Q: What does HSE06, as a correction to r²SCAN+rVV10 give for the (110) surface of HgCdSe2 (space group I-42d)?
A: The HSE06 electron affinity of the most stable surface is 5.32 eV.